First-principles data

Crystal; Space group; Case; Theory; Remark; Result
monoclinic SbVS4; C2/m, no. 12; 2D slab, 1L; rVV10; -; "DOS near EF (about ±0.2 eV) 0.337 states/eV per atom; largest local magnetic moment (spin contribution) 0.000 μB"
Rh2Al5; P63/mmc; Zn substituting for Rh (12-fold site), 1 in 8; r2SCAN-L; doubtful: it includes the strain energy of another functional's geometry; substitutional energy 3.37 eV
cubic WN2; Fd-3m, no. 227; Ta incorporated on the W sublattice (Ta_W), 1 out of 8; LDA; doubtful; "total spin magnetic moment of the cell 0.001 μB; largest local magnetic moment (spin contribution) 0.000 μB"
tetragonal LaCu2P2 (100) surface; P4/nmm, no. 129; 8.4 Å thick film; vdW-DF2; doubtful: it includes the strain energy of another functional's geometry; surface energy γ 0.50 J m⁻²